Simulation summary

Ga₇As₆P (I4̄m2, No. 119) by LDA -> m_e* 0.03 mₑ
Cs₂AuCl (R3̄m, No. 166) by vdW-DF2 -> m_e* 0.43 mₑ
KMgAsCl₆ (P312, No. 149) by PBEsol -> m_e* 1.43 mₑ
Rb₂CdZn₂O₄ (C2/m, No. 12) by mTASK -> m_e* 0.44 mₑ
Fe₃RuGa₁₂ (Amm2, No. 38) by PBEsol (remark: doubtful: the gap is so narrow that the bands may be inverted) -> m_e* 0.88 mₑ
KIn₂F₇ (Cmmm, No. 65) by r2SCAN -> m_e* 0.49 mₑ
Ga₄CO₄ (I4̄, No. 82) by SCAN -> m_e* 0.25 mₑ
HfAuAl (F-43m) by LDA -> m_e* 0.32 mₑ
MgLaLuSiO₆ (R3, No. 146) by PBEsol (remark: doubtful: two programs disagree under PBEsol) -> m_e* 2.34 mₑ
ZrVBr₆ (P3̄1m, No. 162) by r2SCAN+D3(BJ) -> m_e* 1.04 mₑ
CsSrInI₆ (P312, No. 149) by optB88-vdW (remark: doubtful: it relaxed to a cell whose proportions differ from the given one's by over 8%) -> m_e* 0.58 mₑ
Li2CdI4 (Cmmm) by PBEsol -> m_e* 0.39 mₑ
RbMgInBr6 (P312) by HSE06 -> m_e* 0.59 mₑ
Sr2MgSb2 (Cmc21) by r2SCAN+rVV10 -> m_e* 0.30 mₑ
Ca₃Nb₂O₈ (C2/m, No. 12) by PBEsol -> m_e* 0.60 mₑ
K₆OTe₂ (P3̄m1, No. 164) by r2SCAN -> m_e* 0.32 mₑ
Li₂SnI₄ (C2/m, No. 12) by r2SCAN -> m_e* 0.45 mₑ
MgAl2TiO6 (R3) by AM05 (remark: doubtful) -> m_e* 4.06 mₑ
Li₂CdSnTe₃Se (Cm, No. 8) by PBEsol (remark: doubtful) -> m_e* 0.22 mₑ
CaSnSe2 (R-3m) by LDA -> m_e* 0.19 mₑ
Cs2RbKI4 (Cmmm) by LDA -> m_e* 0.30 mₑ
ordered CaAl₀.₅Ga₁.₅Te₄ (Pm, No. 6) by r2SCAN -> m_e* 0.27 mₑ
Cs3F2Br (P-3m1) by r2SCAN+SOC -> m_e* 0.42 mₑ
HfZrPtSe6 (Cm) by r2SCAN+rVV10 (remark: doubtful) -> m_e* 1.12 mₑ
NaLaIn2Cl6 (R3) by optB88-vdW (remark: doubtful) -> m_e* 1.96 mₑ
ordered Zn₂Se₀.₅S₀.₅Po (I4̄, No. 82) by PBEsol -> m_e* 0.04 mₑ
AgAl₃As₂Se₂ (P4̄m2, No. 115) by N12-SX -> m_e* 0.17 mₑ
tetragonal scheelite LuNbO₄ by PBEsol (remark: doubtful) -> m_e* 2.11 mₑ
ScBiAl₂O₆ (R3, No. 146) by r2SCAN -> m_e* 0.61 mₑ
Sr₂AlVO₆ (Fm3̄m, No. 225) by r2SCAN (remark: doubtful) -> m_e* 1.33 mₑ
GaVO₄ (C2/m, No. 12) by PBEsol (remark: doubtful) -> m_e* 1.71 mₑ
Ca₃STe₂ (I4/mmm, No. 139) by r2SCAN (remark: doubtful) -> m_e* 0.37 mₑ